With rev-vdW-DF2//r²SCAN+rVV10, we obtain for the reaction F* + HfCl4 → Cl* + HfFCl3 on SiO2 (amorphous, 4.1 surface F per nm²) (surface cell area 1.45 nm²) (remark: r2SCAN+rVV10 missed its lab check on barriers; an unconfirmed saddle; one patch of a glass that a learned potential made; the slab has a lower form) a transition-state energy relative to the adsorbed state of 0.91 eV and an E_TS − E(separated reactants) of 0.47 eV.
With r²SCAN on HSE06 geometries, we obtain for the Se(Si) defect in Si (charge +1, spin 1/2, about Td symmetry, nucleus: Si with 4 Si at 2.36 Å, 5.83 Å from the atom with the most spin, mean of 12 alike) a Voronoi atomic spin population ρ of 0.006 electrons.
With ωB97M-V/SMD//B3LYP-D4, we obtain for Ge–Si bond oxidation in Ge(SiH3)2F-SiH3 (SiGe model cluster) by aqueous HO2⁻ (3 more waters included explicitly, 1 mol dm⁻³ etchant, oxidation proceeds stepwise) (remark: this method missed its lab check) a Gibbs energy change ΔG for forming the prereaction complex from the separated reactants at 25 °C of 7.7 kJ/mol, a Gibbs energy at 25 °C of intermediate 1 (bond not yet cleaved) with respect to the infinitely separated reactants of -11.5 kJ/mol, a G(TS2) − G(separated reactants) for the Ge–Si bond-breaking step at 25 °C of 11.6 kJ/mol, a ΔG(INT2) vs. separated reactants (bond broken, site left vacant, 25 °C) of -18.9 kJ/mol, a Gibbs energy of the third transition state relative to the separated reactants (Ge-O forms and O-O breaks, 25 °C) of 15.9 kJ/mol and a G_rel of the product complex (25 °C, reference: infinitely separated reactants) of -460.9 kJ/mol.
With HSE06-D3(BJ)//r²SCAN+rVV10, we obtain for the reaction [C5H7O2]* + Mo(C6H6)2 → [C5H7O2]Mo(C6H6)* + C6H6 at a full inhibitor layer of acetylacetone (enol) (bound by Hacac + NH2* → C5H7O2* + NH3; 3.4 per nm²) on NH2/NH-terminated amorphous Si3N4 (4.3 NH2/nm², 4.3 NH/nm²) (surface cell area 1.16 nm²) (remark: not checked against measurements; a structure isn't fully relaxed; from a constrained structure, not a true saddle; its edge-sharing tetrahedra may be unusually reactive; one patch of a glass that a learned potential made; the slab has a lower form; the top may be a constrained point on the way into the layer) an E_TS − E(separated reactants) of 1.34 eV.
Calculations on an O atom (bonded to 3 In; 3.96 Å from the defect) at interstitial H (charge -1; as a hydroxyl; nearest metals In at 2.6 Å, Ga at 2.7 Å, In at 2.7 Å, In at 2.7 Å and In at 2.8 Å) in amorphous InGaZnO_x (In/Ga/Zn molar ratio 10/1/1) with r²SCAN (remark: such values missed their lab check; a learned potential made the glass; it may ionize in a larger cell; metals trap two of the electrons, and in HSE06 such forms are almost never as stable as charge +1) yield a ¹⁷O quadrupolar coupling constant C_Q of 4.52 MHz and an electric-field-gradient (EFG) asymmetry η of 0.87.
With harmonic transition-state theory on optB88-vdW//rev-vdW-DF2, we obtain for *BBB → *B2 + *B on NbSi2(10-12) (Si-terminated) (remark: the same calculation in rev-vdW-DF2 missed its lab check on barriers; the saddle has no imaginary mode on a rigid slab; the surface itself rearranges) a log₁₀(k_−1/s⁻¹), reverse step, per site with θ = 1 for each reacting adsorbate, T = 300 °C of 8.7.
Calculations on the gas-phase dissociation WO2(NMe2)2⁺ → WO(NMe2)2 + O⁺ with ωB97M-V//ωB97X-D3(BJ) (remark: not checked against measurements) yield a dissociation energy at 0 K of 12.59 eV.
With rev-vdW-DF2, we obtain for an ordered monolayer of the carboxylic acid C13H26O2 (R-COOH → RCOO* + ½ H2, R = dodecyl) on pristine Cu(111) (coverage 3.64 molecules nm⁻², 1 per surface cell) (remark: this kind of calculation missed its lab check) a coating thickness t (highest atom of the surface before coating to highest atom of the monolayer, H ignored) of 12.8 Å.
Calculations on a top Zr atom (originally bonded to 6 F) carrying 1 CF3COO (the surface has 1 F fewer) on β-ZrF4 (100) surface (1.54 nm² supercell) with r²SCAN+rVV10 yield a QTAIM charge of the Zr atom of 2.89 e, an overall QTAIM (Bader) charge of the ligands of -0.69 e, a Δz of the Zr atom (positive outward) of 0.02 Å, a shortest Zr–surface bond length of 2.09 Å and a N_b(Zr–surface), remaining of 5.
With transition-state theory on rev-vdW-DF2//r²SCAN+rVV10, we obtain for the reaction AsH3(g) → AsH2* + H* (dissociative adsorption) at the two atoms of one dimer (bare Ge and bare Ge) on clean Ge0.875Sn0.125(001)-2×1, strained to the lattice of Ge (−1.9%) (2.56 nm² cell) (remark: r2SCAN+rVV10 missed its lab check on barriers; one random arrangement of the alloy) a log10 of the reaction rate per free site in s⁻¹ from the gas at 1 Torr and 300 °C of 0.7, a log10 of the reaction rate per free site in s⁻¹ from the gas at 1 Torr and 400 °C of 1.0, a log10 of the reaction rate per free site in s⁻¹ from the gas at 1 Torr and 500 °C of 1.2, a log k (base 10, s⁻¹) referenced to the adsorbed state, T = 300 °C of 6.5, a log k (base 10, s⁻¹) referenced to the adsorbed state, T = 400 °C of 7.4 and a log k (base 10, s⁻¹) referenced to the adsorbed state, T = 500 °C of 8.0.
With PBEsol on HSE06 geometries, we obtain for the Ti(i) defect in GaN (charge +1, spin 3/2, about C3v symmetry, nucleus: Ga with 4 N at 1.84 to 2.05 Å and 1 Ti at 2.34 Å, 2.34 Å from the atom with the most spin, mean of 3 alike) (remark: the ground state is unsure; the isotropic part lacks core polarization) a Fermi contact term for ⁶⁹Ga of 83.7 MHz and an anisotropic part (A∥ − a_iso)/2 of the ⁶⁹Ga hyperfine interaction of 5.87 MHz.
With r²SCAN with semicore states, we obtain for an In atom (bonded to 5 O at 2.09 to 2.31 Å) in amorphous InGaZnO_x (In/Ga/Zn molar ratio 5/1/6) (non-defective cell, melt-quench realization 2) (remark: such values missed their lab check, which had only other elements; a learned potential made the glass) a ¹¹⁵In nuclear quadrupole coupling constant (C_Q) of 379 MHz.
Calculations on the reaction Si-CH3 + HCl → Si-Cl + CH4 of one molecule with one Si-CH3 bond in organosilicate glass (SiCOH) with one methyl group to each Si (modelled as Si22C22O33H66) (at one 1.85 Å bond picked for a low product, with the attacked Si bonded to 2 O and 2 C, and the leaving C to 3 H and 1 Si at angles of 110°, 111° and 112° to the bond) with r²SCAN on r²SCAN+rVV10 geometries (remark: barely checked against measurements; the glass is a bond-switching model; probably about 0.2 eV too low, to judge by coupled cluster on molecules) yield an E_TS (vs. free gas + empty glass) of 1.65 eV and an E_TS − E(lowest state of the molecule beside the bond) of 1.38 eV.
Calculations on the gas-phase dissociation CuCp(NCMe) → Cu(NCMe) + Cp (NCMe: acetonitrile) with r²SCAN-D4//ωB97X-D3(BJ) (remark: not checked against measurements) yield a BDE at 0 K of 3.46 eV.
With PBEsol on HSE06 geometries, we obtain for the (C(i)–H(i)) defect complex in diamond (C) (charge 0, spin 1/2, about Cs symmetry, nucleus: C with 4 C at 1.41 to 1.58 Å, 1.41 Å from the atom with the most spin) an isotropic HFCC for ¹³C of -18.7 MHz, a dipolar part of the ¹³C hyperfine interaction, (A∥ − A_iso)/2 of -1.59 MHz and a Voronoi atomic spin population ρ of 0.007 electrons.
Calculations on a shorted parallel-plate capacitor made of (0001)-oriented WZ Al0.67Sc0.33N and (111)-oriented, silicon-terminated CoSi2 electrodes (8 cation planes thick, ordered alloy with zigzag chains of the rarer cation, fluorite-type CoSi2 strained to fit the film, abrupt single-domain model, polarized from bottom to top, with one N moved from the film's outermost layer into the electrode at the bottom interface, one per 83 Å², neutral cell) with r²SCAN+rVV10 (remark: not checked against measurements; an electrode reconstructed) yield a distance from the vacancy to the nearest Si atom after relaxation of 2.74 Å, a distance from the vacancy to the nearest Sc atom after relaxation of 2.09 Å, a distance from the vacancy to the nearest N atom after relaxation of 2.95 Å, a distance from the vacancy to the nearest Co atom after relaxation of 1.31 Å, a distance from the vacancy to the nearest Al atom after relaxation of 1.67 Å and a distance from the moved N to the nearest Si (after relaxation) of 1.78 Å.
With r²SCAN+rVV10, we obtain for atomic H adsorbed on AlN(10-10), with one OH on each top Al and one H on each top N (surface coverage 1.08 /nm²) (remark: the surface is metastable, as it has a lower form) a net Bader charge of the adsorbate of 0.00 e, a vacuum level shift upon adsorption of 0.01 eV and an adsorbate magnetic moment, Hirshfeld spin analysis, magnitude of 0.83 μB.
Calculations on an O atom (bonded to 4 In at 2.11 to 2.29 Å) in amorphous In-Zn oxide (In:Zn = 2:1) (defect-free, quenched sample 2) with r²SCAN with semicore states (remark: such values missed their lab check; a learned potential made the glass) yield a ¹⁷O quadrupolar coupling constant C_Q of -1.73 MHz.
With r²SCAN, we obtain for N at the Ir(111)/α-Al2O3(0001) coincidence interface with Al-terminated α-Al2O3 (most energetically favourable site, 1 impurity atom per 0.77 nm², cell matching 3:1, misorientation 30°, strain on Al2O3 -1.1%/-1.1%) (remark: an idealized interface, with no sites tried inside the Al2O3) a d_min(N-Al) at the N solute of 1.82 Å, a d_min(N-Ir) at the N solute of 1.91 Å, a Q_Bader(N solute) of -1.16 e and a site volume of the N solute from Voronoi tessellation of 9.9 Å3.
With HSE, we obtain for the Zr(Dy) defect in bixbyite Dy2O3 (substitutional site 8a, coordination number 6 with O ligands, mean bond length at the site 2.28 Å) (remark: a lower state may be missing; a charge may not be stable; a further charge may be stable; this method missed its lab check) a lowest stable charge state q of -1 e.
With ωB97X-D3(BJ), we obtain for MoOF4 + SiF2 → MoO(SiF3)F3 (insertion, gas phase) a Δ_rS(298 K, 1 bar) of -153.2 J/(mol K) and a change in zero-point energy on reaction of 7.4 kJ/mol.
With a collision-limit estimate on CCSD(T)//PBE0-D3(BJ), we obtain for the gas-phase reaction NbCl4(OH) → NbCl4 + OH (remark: not checked against measurements) an upper bound on log10(k∞/s⁻¹) at 200 °C of -19.9, an upper bound on log10(k∞/s⁻¹) at 300 °C of -13.4 and an upper bound on log10(k∞/s⁻¹) at 400 °C of -8.8.
With r²SCAN+rVV10, we obtain for an O atom (in C5H3F6O2; bonded to H and C; donating an H bond to O) of reacted hexafluoroacetylacetone (enol) (turned into C5H3F6O2 (with H from the slab, on Si)) on (100)-oriented Si0.5Ge0.5 in the 2×1 dimer reconstruction with one chemisorbed H at every dimer atom (at a coverage of 0.82/nm²) (remark: one random arrangement of the alloy; other products may be lower) an internuclear distance of the oxygen-hydrogen bond of 0.97 Å, an internuclear distance of the oxygen-carbon bond of 1.34 Å, a H-to-acceptor separation in the H bond donated to oxygen of 1.83 Å and a z coordinate relative to the highest non-hydrogen atom of the slab without adsorbate of 3.4 Å.
Calculations on the gas-phase ion-pair formation e⁻ + Ir(C5Me5)(C2H4)2 → Ir(C2H4)2⁻ + C5Me5⁺ + e⁻ with r²SCAN-D4//ωB97X-D3(BJ) (remark: not checked against measurements) yield a 0 K thermochemical threshold energy of 9.41 eV.